DFT results

Compound; Space group; Functional; Result
NbW3Se7Te; P3m1; r2SCAN; electronic density of states near the Fermi level (within about 0.4 eV) 0.269 states/eV per atom
La2AsTe; R-3m; PBEsol; Debye temperature from elastic constants 247.3 K